Simulation summary

1. Ta in P42/mnm, Li migration by the interstitial mechanism: RPBE on r2SCAN geometries (remark: not checked against measurements; activation energies built on it missed their lab check) migration barrier (along [001]) 0.71 eV, migration barrier (in all three dimensions) 0.76 eV
2. a-SiO2 on a-InGaZnO4, added F atom (bonded to 1 Ga at 1.91 Å and 1 In at 2.20 Å with an angle of 154°; 6.4 Å into the amorphous InGaZnO4 from the interface) at an O vacancy with added F (charge +1; 6.4 Å into the amorphous InGaZnO4 from the interface) in a stack: HSE06 (remark: one small model of the interface) intrinsic-atomic-orbital (IAO) charge of F (ground state) -0.52 e
3. disilicon dinitride oxide (Si2N2O) in Cmc2_1, Al atom occupying a Si lattice site neighboring an Al atom occupying a Si lattice site, ground-state structure at each charge state q: HSE06 (remark: one charge would lose its carrier to a band; not checked against measurements) transition level above valence band (+1/0) 0.00 eV, pressure coefficient of the transition level's height above the valence band (+1/0) 11 meV/GPa, pressure coefficient of the transition level's depth below the conduction band (+1/0) 46 meV/GPa
4. gaseous Al(SiH3)2, name: bis(silyl)aluminium: binary-encounter-Bethe (BEB) theory on Hartree-Fock orbitals with an ωB97M-V threshold (remark: this method missed its lab check) peak total electron-impact ionization cross section 13.2 Å²
5. baddeleyite (zirconium dioxide), Ga atom occupying a Zr lattice site neighboring a N atom occupying an O lattice site, charge +1, spin 1/2, on the O site with 3 Zr at a mean 2.09 Å, about C1 symmetry, nucleus: O with 1 N at 1.38 Å and 3 Zr at 2.18 to 2.38 Å, 1.38 Å from the atom with the most spin: HSE06 (remark: this charge is never the stable one) principal ¹⁷O hyperfine value (smallest in size) 10.4 MHz, principal ¹⁷O hyperfine value (middle in size) 14.6 MHz, principal ¹⁷O hyperfine value (largest in size) -69.1 MHz, core-polarization part of the isotropic ¹⁷O hyperfine coupling 20.6 MHz
6. adsorbed CCHCHC(O)CCHCHC on Pt(111): rev-vdW-DF2 shortest bond from adsorbate C to surface Pt 1.98 Å, longest C-C bond length within the adsorbate 1.55 Å, C-O bond length within the adsorbate 1.22 Å
7. amorphous GaZnO_x (Ga/Zn = 5/1), O atom (bonded to 2 Ga and 1 Zn; 3.56 Å from the defect) at an O vacancy (charge 0; the missing O was bonded to 3 Ga; nearest metals Ga at 1.6 Å, Ga at 1.7 Å, Ga at 2.1 Å, Zn at 2.8 Å and Ga at 3.0 Å): HSE06 on r2SCAN geometries (remark: such values missed their lab check; a learned potential made the glass) quadrupole coupling C_Q of ¹⁷O 5.95 MHz
8. zinc telluride (ZnTe), H in an interstitial position, M_tot = 0 μ_B at q = +1, M_tot = 1 μ_B at q = 0: r2SCAN (remark: one charge is never the lowest (negative U); such values missed their lab check) relaxation energy (charge +1, from the geometry of charge 0) 0.62 eV, Huang Rhys factor (charge +1, from the geometry of charge 0) 31, effective phonon energy (charge +1, along the +1/0 configuration coordinate) 19 meV, relaxation energy (charge 0, from the geometry of charge +1) 0.64 eV, Huang Rhys factor (charge 0, from the geometry of charge +1) 33, effective phonon energy (charge 0, along the +1/0 configuration coordinate) 19 meV
9. corundum (aluminum oxide), Co atom occupying an Al lattice site, M_tot = 3 μ_B at q = -1, M_tot = 2 μ_B at q = -2: HISS (remark: this method missed its lab check) transition level above valence band (-1/-2) 7.39 eV, transition level below conduction band (-1/-2) 2.05 eV
10. decomposition of N2H4* to NH2NH* + H* on the (10-15) surface of ruthenium precovered with ethylbenzene at 1.8 molecules per square nanometer, 1.69 nm² cell, PhEt: ethylbenzene: harmonic transition-state theory on rev-vdW-DF2 (remark: this method missed its lab check on clean surfaces' barriers; any barrier to entering the layer is left out) log10 of the reaction probability per collision from the gas (300 °C, if the layer doesn't block it) 0.0
11. the first transition state in the aqueous cleavage of the Zr-O bond of Zr(OH)F2-OZr(OH)3 (a cluster model of ZrO2) by H2O2 (keeping its O-O bond), 3 further explicit waters, etchant at 1 mol/L, a path on which the metal first binds the new group; at this point: Zr-O forms: ωB97M-V/SMD//B3LYP-D4 Zr-O Wiberg bond order (bond to the leaving group) 0.94, intrinsic atomic orbital charge on the central Zr 1.85 e, intrinsic atomic orbital charge on the leaving O -0.82 e, Zr-O Wiberg bond order (forming bond) 0.09
12. gaseous BH(OEt), name: ethoxohydridoboron: binary-encounter-Bethe (BEB) theory on G0W0 levels//ωB97X-D3(BJ) (remark: not checked against measurements) total electron-impact ionization cross section at 8 eV 0.000114 Å², total electron-impact ionization cross section at 10 eV 0.247 Å², total electron-impact ionization cross section at 12 eV 0.476 Å², total electron-impact ionization cross section at 15 eV 1.19 Å², total electron-impact ionization cross section at 20 eV 3.21 Å², total electron-impact ionization cross section at 30 eV 6.35 Å²
13. tantalum monocarbide (TaC) in Fm-3m, freestanding (111) thin film (t = 1.93 nm), atomic layers: 15, termination: Ta on both faces: PBEsol on rescaled r2SCAN geometries (remark: this method missed its lab check on elements' work functions) work function 4.82 eV
14. amorphous Ga-Zn oxide (Ga:Zn = 2:1), H atom (neighbours Ga at 1.60 Å (which has 3 O); nearest O at 2.49 and 2.57 Å) at an O vacancy holding one H (charge +1; as H on metal; the missing O was bonded to 2 Ga and 2 Zn; nearest metals Ga at 1.7 Å, Ga at 2.2 Å, Zn at 2.5 Å, Zn at 2.5 Å and Zn at 2.9 Å): LAK on r2SCAN geometries (remark: such values missed their lab check, which had only other elements; a learned potential made the glass) quadrupole coupling C_Q of ²H 0.066 MHz, field-gradient asymmetry η 0.13
15. the reaction Mo(C6H6)2(g) + 3 SiH2Cl2(g) → MoSi2(s) + 2 C6H6(g) + SiCl2(g) + H2(g) + 4 HCl(g): rev-vdW-DF2 (remark: this method missed its lab check, putting depositions too far uphill) electronic reaction energy 1.29 eV, reaction free energy with each gas at 1 bar (200 °C) -1.34 eV, reaction free energy with each gas at 1 bar (300 °C) -1.85 eV, reaction free energy with each gas at 1 bar (400 °C) -2.37 eV
16. quartz (silicon dioxide) in P3_221, S atom occupying an O lattice site neighboring a missing Si atom, charge +1, spin 1/2, about C1 symmetry, nucleus: Si with 4 O at 1.59 to 1.64 Å, 2.99 Å from the atom with the most spin: DD-PBE0 on HSE06 geometries (remark: this charge is never the stable one) net spin on the atom (in its Voronoi cell) 0.004 electrons